Simulation summary

Ge(001)/NiGe(212) heterointerface with Si atoms occupying Ge sites, areal density 1.55 × 10¹⁴ cm⁻²; DFT (r2SCAN) (remark: the Fermi level reaches a band edge; an idealized interface; this method failed its lab check); electron Schottky barrier height: 0.37 eV; p-type SBH: -0.01 eV
film of Sb(0001) on V2C(111); r²SCAN+rVV10; work of separation: 1.59 J m-2; effective work of adhesion min(W_sep, 2γ_metal): 0.60 J m-2; wetting angle θ: 0 °; interlayer distance at the interface: 1.50 Å
trigonal HfTe2(0001)/tetragonal Nb5Ge3(110) junction; r²SCAN+rVV10; work of separation: 1.31 J m-2; shortest nearest-neighbor distance across the interface: 2.69 Å; work function difference (film minus the substrate): 0.95 eV
PtSSe/In2Se3-oct bilayer; r²SCAN+rVV10 with HSE06 band edges (remark: this method failed a lab check: barrier for holes); hole barrier from the bottom layer into the top layer: -0.799 eV
film of Co(0001) on Al-terminated LiAlO2(101); r²SCAN+rVV10 with HSE06 band edges; barrier height ΦBn: 3.23 eV
cubic LaPd3(100)/orthorhombic MoO3(100) junction; r²SCAN+rVV10 (remark: this method failed a lab check: work of separation); work of separation: 2.27 J m-2
Pnma LaYO3(100) on P31c Ge3N4(10-10); r²SCAN+rVV10; work of separation: 2.27 J m-2; shortest nearest-neighbor distance across the interface: 1.75 Å; interface dipole potential: -1.24 eV
cubic TbNiSb(110)/orthorhombic Zn2SnO4(100) [spinel (110)] heterointerface; r²SCAN+rVV10 with HSE06 band edges (remark: 4f levels left out); hole barrier from the film into the substrate: 2.84 eV; electron barrier from the substrate into the film: 0.47 eV